Computed values

RPBE predicts that Au interface diffusion at the Cu(111) ∥ TaN(0001) CSL interface (WC-type TaN, N termination) (4:3 coincidence cell, rotation angle 30°, TaN strained by -0.6% and -0.6%) (remark: the same calculation in r2SCAN missed its lab check; an idealized interface) has a migration barrier of the pair of substitutional Au and a vacancy on Cu sites (along [-101]) of 1.43 eV and a migration barrier of the pair of substitutional Au and a vacancy on Cu sites (along [1-21]) of 1.43 eV.